First-principles data

Crystal	Symmetry	Case	Functional	Remark	Result
Mo2SSe3	P3m1	-	GFN1-xTB (tight binding)	doubtful: it relaxed to a cell whose proportions differ from the given one's by over 8%; without LO-TO splitting	top optical phonon 360 cm⁻¹
Fe3RhSi4	R3	-	vdW-DF-cx	-	net moment 0.2 μB per atom
PtCuAl2	Cmme	-	hybrid DFT (HSE06)	-	lowest optical phonon at the zone centre (negative if imaginary) 88.05 cm⁻¹
ilmenite-type CuVO3	R-3	+4.5% uniaxial strain along [0001]	DFT (r2SCAN)	-	mean transverse strain -0.962 %